Simulation summary

Compound, System, Theory, Remark, Result
decomposition of surface-bound CH3CH2OH to surface-bound CH3CH2O and H on Ru(0001) with 2.0 coadsorbed CH2CHCHCH2 per nm², 1.02 nm² surface supercell, harmonic transition-state theory on r2SCAN+rVV10//rev-vdW-DF2, the same calculation in rev-vdW-DF2 missed its lab check on clean surfaces' barriers, "log10 of the forward rate constant in s⁻¹ (200 °C) 8.9; log10 of the forward rate constant in s⁻¹ (300 °C) 9.6; log10 of the forward rate constant in s⁻¹ (400 °C) 10.1; log10 of the backward rate constant in s⁻¹ (300 °C, per site at unit coverages) 2.3"
"O-transfer step from adsorbed POF3 to the Rh(100) surface, POF3* → PF3* + O*", -, harmonic transition-state theory on r2SCAN+rVV10//rev-vdW-DF2, the same calculation in rev-vdW-DF2 missed its lab check on barriers, "log10 of the forward rate constant in s⁻¹ (200 °C) 10.7; log10 of the forward rate constant in s⁻¹ (300 °C) 11.1; log10 of the forward rate constant in s⁻¹ (400 °C) 11.4; log10 of the backward rate constant in s⁻¹ (300 °C, per site at unit coverages) 6.1; log10 of the reaction probability per collision from the gas (300 °C) 0.0"
the reaction IrCp(CO)2* → IrCp(CO)* + CO* on Ir(211) precovered with 7.7 NH per nm², 1.82 nm² cell, harmonic transition-state theory on optB88-vdW//rev-vdW-DF2, "the same calculation in rev-vdW-DF2 missed its lab check on clean surfaces' barriers; may be too fast, as any rise to the separated fragments isn't counted", "log10 of the forward rate constant in s⁻¹ (200 °C) 8.7; log10 of the forward rate constant in s⁻¹ (300 °C) 9.4; log10 of the forward rate constant in s⁻¹ (400 °C) 10.0; log10 of the reaction probability per collision from the gas (300 °C, if the layer doesn't block it) 0.0"
the reaction Mo((CH3)3CN)2(N(CH3)2)2* + H* → Mo((CH3)3CN)2(N(CH3)2)* + HN(CH3)2* on Mo(321) precovered with 7.8 H per nm², 1.67 nm² cell, harmonic transition-state theory on optB88-vdW//rev-vdW-DF2, "the same calculation in rev-vdW-DF2 missed its lab check on clean surfaces' barriers; the barrier may be too low, as DFT didn't follow the whole path; DFT didn't follow the whole path; may be too fast, as any rise to the separated fragments isn't counted", "log10 of the forward rate constant in s⁻¹ (200 °C, per site at unit coverages) -1.3; log10 of the forward rate constant in s⁻¹ (300 °C, per site at unit coverages) 1.3; log10 of the forward rate constant in s⁻¹ (400 °C, per site at unit coverages) 3.1"
reaction IrCl(CO)3* + H* → Ir(CO)3* + HCl* on Si-terminated IrSi(011) (axes b < a < c) precovered with 10.2 H per nm², 1.57 nm² surface supercell, harmonic transition-state theory on r2SCAN+rVV10//rev-vdW-DF2, "the same calculation in rev-vdW-DF2 missed its lab check on clean surfaces' barriers; the layer rearranges into a higher form than its reference, and a lower one may exist; only an estimate, as no saddle converged; may be too fast, as any rise to the separated fragments isn't counted", "log10 of the forward rate constant in s⁻¹ (200 °C, per site at unit coverages) -3.2; log10 of the forward rate constant in s⁻¹ (300 °C, per site at unit coverages) -0.3; log10 of the forward rate constant in s⁻¹ (400 °C, per site at unit coverages) 1.7"
elementary step CH2CH(CH2)O* + O* → CH2CH(CH)O* + OH* on Pt(111), -, harmonic transition-state theory on r2SCAN+rVV10//rev-vdW-DF2, the same calculation in rev-vdW-DF2 missed its lab check on barriers, "log10 of the forward rate constant in s⁻¹ (200 °C, per site at unit coverages) -1.3; log10 of the forward rate constant in s⁻¹ (300 °C, per site at unit coverages) 1.2; log10 of the forward rate constant in s⁻¹ (400 °C, per site at unit coverages) 2.9; log10 of the backward rate constant in s⁻¹ (300 °C, per site at unit coverages) 6.1"
"TiF4(ads) → TiF3(ads) + F(ads) on TiSi2(111) (C54 phase, Si termination, Cl precoverage 10.3 nm⁻²)", 1.36 nm² surface supercell, harmonic transition-state theory on r2SCAN+rVV10//rev-vdW-DF2, "the same calculation in rev-vdW-DF2 missed its lab check on clean surfaces' barriers; the surface itself rearranges; the layer rearranges into a lower form than its reference; counts from the reactant's rearranged layer; the top may be too high, as its layer is in a higher form than the reactant's; may include a further rebuilding of the surface; a lower path, on which other bonds change too, may exist; only an estimate, as no saddle converged; may be too fast, as any rise to the separated fragments isn't counted", log10 of the forward rate constant in s⁻¹ (200 °C) -15.7; log10 of the forward rate constant in s⁻¹ (300 °C) -11.0; log10 of the forward rate constant in s⁻¹ (400 °C) -7.8
"SiBr3N(CH3)2(ads) → N(CH3)2(ads) + SiBr3(ads) on ZrSi2(021) (Si termination, axis order c < a < b)", -, harmonic transition-state theory on RPBE//rev-vdW-DF2, "only an estimate, as no saddle converged; the reactant is unbound in this method, so this means little", log10 of the forward rate constant in s⁻¹ (200 °C) -3.5; log10 of the forward rate constant in s⁻¹ (300 °C) -0.7; log10 of the forward rate constant in s⁻¹ (400 °C) 1.3